First-principles data

| Compound | Space group | Case | Theory | Remark | Highest optical phonon frequency at Γ [cm⁻¹] |
|---|---|---|---|---|---|
| orthorhombic BaCaIr₂Ge₆ | Amm2 | at 3 gigapascals | PBEsol | without LO-TO splitting | 266 |
| monoclinic germanium disulphide | P2₁/c | - | r2SCAN+D3(BJ) | without LO-TO splitting | 436 |
| Cu2Al2SeS3 | C2 | +2% uniaxial strain along [010], other dimensions held | PET-OMAD-S (machine-learned potential) | without LO-TO splitting | 413 |
| cubic K₂LiAlH₆ | Fm3̄m | +0.8% equibiaxial strain in (001) | PBEsol | without LO-TO splitting | 1469 |